Formula, Case, Theory, Remark, Result
H-H bond scission in adsorbed H2 to give 2 H* on W(110), -, RPBE//rev-vdW-DF2, not checked against measurements, reaction energy (each species adsorbed separately) -1.01 eV
the reaction SiF2* → SiF* + F* on Mo(110) precovered with 10.7 O per nm², 1.12 nm² cell, r2SCAN+rVV10//rev-vdW-DF2, "not checked against measurements; the layer rearranges into a higher form than its reference, and a lower one may exist; the layer has a lower arrangement that the search missed", reaction energy (each species adsorbed separately) -0.45 eV
amorphous Al2O3 with 7.2 OH per nm², "reaction [C6H5S]* + MoCl5 → Cl* + [C6H5S]MoCl4 at a full inhibitor layer of benzenethiol (bound by PhSH + OH* → C6H5S* + H2O; 2.7 per nm²), 1.11 nm² cell", HSE06-D3(BJ)//r2SCAN+rVV10, not checked against measurements; one patch of a glass that a learned potential made; the slab has a lower form, reaction energy (from the separated reactants to the separated products) -0.60 eV
the reaction P2* → 2 P* on Si-terminated CoSi2(111), -, optB88-vdW//rev-vdW-DF2, not checked against measurements, reaction energy (each species adsorbed separately) 0.20 eV
reaction Zr(Cp)* → Zr* + (Cp)* on Si-terminated ZrSi2(021) (axes c < a < b), -, r2SCAN+rVV10//rev-vdW-DF2, this method puts whole depositions too far uphill, reaction energy (each species adsorbed separately) 1.95 eV
"elementary step *CH3NH2 → *CH2NH2 + *H on the Si/Ti-terminated (131) facet of TiSi2 (C54 structure, a < b < c)", -, rev-vdW-DF2, not checked against measurements, reaction energy (each species adsorbed separately) 0.38 eV
OH-terminated amorphous SiO2 (4.1 OH nm⁻²), "reaction AcOH → OAc* + H* (by O-H scission, opening one of the surface's Si-O bonds; AcOH = acetic acid), A = 1.45 nm² per cell", optB88-vdW//r2SCAN+rVV10, not checked against measurements; one patch of a glass that a learned potential made; the slab has a lower form, reaction energy (from the separated reactants to the adsorbed products) -0.83 eV
SiCl3N(CH3)2* → SiCl2N(CH3)2* + Cl* on the Si-terminated tetragonal WSi2(112) surface, -, optB88-vdW//rev-vdW-DF2, not checked against measurements, reaction energy (each species adsorbed separately) -1.42 eV
phosphosilicate glass with one P to eight Si (modelled as Si32P4O74), "reaction P-O + NH3 → P-NH2 + H-O of one molecule with one P-O bond, at one 1.55 Å bond picked as typical, with the attacked P bonded to 4 O, and the leaving O to 1 P and 1 Si at an angle of 147° to the bond", r2SCAN on r2SCAN+rVV10 geometries, the same calculation in r2SCAN+rVV10 missed its lab check on reaction energies; the glass is a bond-switching model, "reaction energy (from the free gas and the empty glass, negative if favourable) 0.80 eV"
amidinate ligand transfer to the Ru(10-15) surface (RuO(Me-amd)* → RuO* + Me-amd*), "Me-amd: N,N'-dimethylacetamidinate", optB88-vdW//rev-vdW-DF2, this method puts whole depositions too far uphill, reaction energy (each species adsorbed separately) -0.38 eV
H transfer from adsorbed CH3NH2 to the Ni/Si-terminated NiSi(010) surface (unit cell with b < a < c) to give CH2NH2* and H*, -, optB88-vdW//rev-vdW-DF2, not checked against measurements, reaction energy (each species adsorbed separately) -0.38 eV
reaction Al(Me-amd)(CH3)2* → Al(CH3)2* + Me-amd* on Al-terminated θ-CuAl2(001), "Me-amd: N,N'-dimethylacetamidinate", r2SCAN+rVV10//rev-vdW-DF2, this method puts whole depositions too far uphill, reaction energy (each species adsorbed separately) 0.38 eV